Computed values

| crystal | space group | case | functional | AMSET thermopower at 600 K for 10¹⁹ cm⁻³ hole doping [μV/K] | AMSET power factor S²σ at optimal hole doping at 600 K [μW/(cm K²)] | AMSET best-axis power factor S²σ at optimal hole doping at 600 K [μW/(cm K²)] | p-type power factor anisotropy at 600 K (AMSET, best-axis peak over worst-axis value at the same doping) | ZT_max (p-type, T = 600 K, κ<sub>ph</sub> assumed) |
|---|---|---|---|---|---|---|---|---|
| alpha-GeSe | Pnma | temperature: 600, bands: hse06, carriers: holes, doping: 19 | AMSET without the carriers' screening of phonons (r2SCAN's bands fitted to HSE06's, with spin-orbit coupling) | 337 | 17.3 | 26.6 | 4.9 | 0.70 |